Simulation summary

| formula | space group | system | method | remark | result | lab value |
|---|---|---|---|---|---|---|
| chalcopyrite Sb2SnZn | - | - | r²SCAN+rVV10 | - | volume 31.1 Å³ per atom | - |
| TiTaN3 | P21/c | (011) surface | r²SCAN | - | surface energy 1.28 J/m² | - |
| strontium aluminum oxide Sr3AlO | Pm-3m, #221 | - | r²SCAN | - | largest atomic moment 0.29 μB; magnetisation 0.00 T; size of the spin polarisation at Fermi level 0.00 %; lead of parallel spins over the best other order -11 meV per magnetic atom | - |
| Ag2GeHgS2Te2 | C2, #5 | - | r²SCAN+rVV10 | - | formation energy -0.17 eV per atom | - |
| Ta3Si2N | P4132 | (221) surface | r²SCAN | on the SiN side of (221), with the saddle 0.84 eV below the gas | barrier to splitting gaseous H2O in r2SCAN 0.00 eV | - |
| strontium gallium oxide SrGa2O4 | Pnma, #62 | - | r²SCAN | - | density 6.26 g/cm³; energy above competing phases 95 meV/atom; cohesive energy 5.02 eV/atom | - |
| calcium hafnium nitride Ca4HfN4 | P-1, #2 | - | derived from HSE06, and from the study of doping limits (r²SCAN, against HSE06's band edges) | - | span between the two doping limits 2.01 eV | - |
| AsGa4Sb3 | I-42m, #121 | - | r²SCAN | - | calculated least direct gap 0.43 eV | GaAs0.25Sb0.75 (alloy, F-43m): band gap = 0.68 eV (polycrystal, 300 K, optical) |